wurtzite AlN, palladium substitutional on aluminum (PdAl), N↑ − N↓ equivalent to 1 μB at q = +2 and 2 μB at q = +1 by DD-r2SCAN (remark: such barriers missed their lab check, and real ones can be far lower) => classical barrier to hole trapping by the defect in charge state +1, from configuration-coordinate curves 0.00 eV, E$_b$ (Marcus), hole capture, q = +1 0.00 eV